{"formula": "SrIrGaO6", "sg": "P312", "case": "Pb on the Ga site, 1 in 6", "xc": "HSE06 hybrid DFT", "remark": "doubtful: this method may have relaxed the cell to another structure than the given one", "energy of substitution [eV]": 2.50}
{"formula": "In3Te", "sg": "P4/mmm", "case": "(110) slab, 8.3 Å film", "xc": "HSE03", "calculated band gap Eg [eV]": 0.00}
{"formula": "Mo2GaC", "case": "(10-10) slab, about 8 Å thick, with Al for the outermost Ga", "xc": "r2SCAN meta-GGA", "work function Φ [eV]": 4.27}
{"formula": "stannite-type Cu2MnGeSe4", "case": "Ag on the Cu site, 1 in 8", "xc": "DFT-LDA", "near-Fermi-level density of states (DOS, window half-width ≈ 0.4 eV) [states/eV per atom]": 0.223, "DOS spin polarization near EF [%]": 13.85, "total spin moment per cell [μ_B]": 19.08, "largest local spin magnetic moment μ_spin [μ_B]": 4.436}